Crystal; Space group; Theory; Activation energy of Na's diffusion with 2% of its sites empty, in dynamics under a potential corrected by DFT [eV]; Log10 of Na's tracer diffusion coefficient (or its upper limit) at 600 K with 2% of its sites empty, in dynamics under a potential corrected by DFT [cm²/s]; Log ionic conductivity of Na (or its upper limit) at 600 K with 2% of its sites empty [log₁₀ of S/cm]
Na₂SiS₃; Cmc2₁, orthorhombic; PET-MAD corrected by r2SCAN, by classical dynamics; 0.42; -7.15; -2.28